compound & case & functional & remark & dissociation energy at 0 K [eV] \\
\hline
gas-phase dissociation BCl2(iPr-amd)⁻ → BCl(iPr-amd) + Cl⁻ & iPr-amd: N,N'-diisopropylacetamidinato & ωB97M-V//ωB97X-D3(BJ) & not checked against measurements & 1.04 \\
gas-phase dissociation SnCl3(hfac)⁺ → SnCl2(hfac)⁺ + Cl & hfac: hexafluoroacetylacetonato & ωB97M-V//ωB97X-D3(BJ) & not checked against measurements & 1.02 \\
gas-phase dissociation Pt(OH)(acac)⁺ → Pt(acac) + OH⁺ & acac: acetylacetonato & ωB97M-V//ωB97X-D3(BJ) & not checked against measurements & 8.65 \\
the gas-phase dissociation Mo(PMe3)⁻ (in loosely held pieces) → Mo⁻ + PMe3 & - & ωB97M-V//ωB97X-D3(BJ) & not checked against measurements & 0.21 \\
gas-phase dissociation AsH2(SMe)⁺ → AsH2 + SMe⁺ (rearranged) & - & ωB97M-V//ωB97X-D3(BJ) & not checked against measurements & 1.67 \\
gas-phase dissociation InCp3⁺ → InCp2⁺ (rearranged) + Cp & - & ωB97M-V//ωB97X-D3(BJ) & not checked against measurements & 0.83 \\